Simulation summary

## hydrolytic Ge–N bond scission by H2O in aqueous solution (oxidised germanium nitride surface modelled as a GeF₃-NHGe(OH)₃ cluster), in neat water with 3 additional explicit waters, associative route
ωB97M-V/SMD//B3LYP-D4 results
remark: this method missed its lab check; no saddle was found, so a constrained structure stands in for it
electronic energy of the first transition state relative to the separated reactants (Ge-O forms): -38.8 kJ/mol

## aqueous cleavage of the Si-O bond of Si-OH at a corner of the cage Si4O6, whose other corners bear H (a cluster model of SiO2) by H3PO4, associative attack at 1 molar etchant, with 3 more water molecules included explicitly
ωB97M-V/SMD//B3LYP-D4 results
remark: this method missed its lab check
electronic energy of the first transition state relative to the separated reactants (Si-O forms): -28.3 kJ/mol
electronic energy of the first intermediate relative to the separated reactants (adduct): -33.6 kJ/mol